Computed values

Calculations on thermal ALD of Rh on Rh(111) from Rh(acetylacetonate)(CO)₂, followed by O₂ (doses: 10 Pa for 2 s then 100 Pa for 10 s, with 5 s purges, acac: acetylacetonate) with a mean-field microkinetic model on optB88-vdW//rev-vdW-DF2 (worse than guessing on published processes) (remark: this model missed its lab check; depends on steps whose barriers are unknown; the model has no sink for the precursor's carbon, so any that stays limits growth; self-limited growth, with solid C favoured) yield a net GPC (Rh, 100 °C) of 2.0 atoms/nm².

With a mean-field microkinetic model on optB88-vdW//rev-vdW-DF2 (worse than guessing on published processes), we obtain for RhSi deposition by thermal ALD on (011)-oriented, silicon-terminated RhSi (isostructural with MnP, b < a < c) exposed to dicarbonyl(η5-cyclopentadienyl)rhodium and then Si₂H₆ in each cycle (doses: 10 Pa for 2 s then 100 Pa for 10 s, with 5 s purges) (remark: this model missed its lab check; the model has no sink for the precursor's carbon, so any that stays limits growth; no growth of RhSi, with solid SiC favoured; that may be false, as this functional puts deposition too far uphill; not yet steady) a net GPC (Rh, 100 °C) of 0.00 atoms/nm² and a net GPC (Si, 100 °C) of 0.00 atoms/nm².